Task: estimate the r2SCAN result for the Ga1 In2 Se1 Te2(100) surface (No. 44) (film thickness 8.4 Å).
Answer: surface energy 0.30 J/m^2

Task: estimate the r²SCAN+SOC result for Au1 Nb3 (No. 123).
Answer: D(E) averaged from about 0.4 eV below to about 0.4 eV above EF 0.868 states/eV per atom

Q: What does r2SCAN give for the Cu1 Hf1 S3 Tl1(110) surface (No. 63) (film thickness 10.6 Å)?
A: The electron affinity (EA) is 3.78 eV.

Q: What does HSE06 give for the Gd2 O1 S2(110) surface (No. 14) (film thickness 10.6 Å)?
A: The electron affinity (EA) is 2.36 eV.

Q: What does PBEsol give for Ag6 Pd2 Ru1 (No. 71)?
A: The D(E) averaged from about 0.4 eV below to about 0.4 eV above EF is 0.708 states/eV per atom, the spin polarization P close to the Fermi level is -41.69 % and the largest local magnetic moment (spin contribution) is 1.466 Bohr magnetons.

Q: What does r²SCAN+D3(BJ) give for a Ta dopant on an In site in β-InSe (1 in every 16 substituted)?
A: The total spin magnetic moment of the cell is 2 Bohr magnetons and the largest local magnetic moment (spin contribution) is 1.071 Bohr magnetons.

Task: estimate the PBEsol result for an Al dopant on a Mg site in In1 Mg1 Rh4 Zn2 (No. 123) (1 in every 4 substituted).
Answer: substitutional energy -1.67 eV

Task: estimate the r²SCAN+rVV10 result for a neutral As-on-Sb antisite defect in As5 In7 Sb2 (No. 119) (pure-element reservoirs, 28-atom supercell) (remark: doubtful: it includes the strain energy of another functional's geometry).
Answer: ΔEf -0.33 eV